Computed values

Compound & Symmetry & Case & Functional & Remark & Result \\
\hline
Na₂AgAuTe₂ & P6̄m2 & - & DFT-HSE06 & - & mean atomic volume 27.0 Å3/atom \\
Sr2FeAuP2 & P-6m2 & - & PET-OMat-S (machine-learned potential) & not the ground state & bulk modulus K 51 GPa \\
AgO₂F₆ & P1̄ & at 1 gigapascals & BEEF-vdW & - & largest on-site spin moment 0.441 Bohr magnetons \\
Mg₃Zr₄Al & P4/mmm & - & rSCAN & - & mean atomic volume 21.0 Å3/atom \\
Zn₃Se₂Te & C222 & - & PET-OMAD-S+D3(BJ) (machine-learned potential) & - & bulk modulus K 63 GPa \\
HfTiNi₂W₂ & Imm2 & - & DFT-HSE06 & - & heat of formation 0.03 eV/atom \\
RuCo2GeSi2 & P4mm & - & DFT-HSE06 & - & lowest optical phonon frequency at Γ (imaginary shown as negative) 99.19 cm^-1 \\
calcium selenate (CaSeO₄) & Pmn2₁ & - & PET-OMat-S (machine-learned potential) & without LO-TO splitting & highest phonon wavenumber at q = 0 (without LO–TO splitting) 864 cm^-1 \\